Calculated properties

formula, case, functional, remark, lower limit of log10 of the uptake rate on Ru(0001) over that on fluorinated Si3N4 (250 °C), lower limit of log10 of the uptake rate on Ru(0001) over that on fluorinated Si3N4 (350 °C), upper limit of log10 of the uptake rate on Ru(0001) over that on fluorinated Si3N4 (250 °C), upper limit of log10 of the uptake rate on Ru(0001) over that on fluorinated Si3N4 (350 °C)
bare Ru(0001) versus amorphous Si3N4 with 4.3 F and 4.3 NH per nm², "initial uptake of tricarbonyl(trimethylenemethane)ruthenium after the inhibitor (dimethylamino)trimethylsilane (100 Pa; a full layer wherever it stays), precursor at 10 Pa", transition-state theory on rev-vdW-DF2//r²SCAN+rVV10 (no better than guessing on published processes), "this method missed its lab check on sticking probabilities; first steps on ideal surfaces, not a film's selectivity; one patch of a glass that a learned potential made; the limits are for a further step that takes 1 s or no time; the slab has a lower form; this approach missed its lab check on selectivity; uptake on Ru(0001) is rough; uptake on fluorinated Si3N4 may be too low", -3.1, -2.7, -0.2, 0.5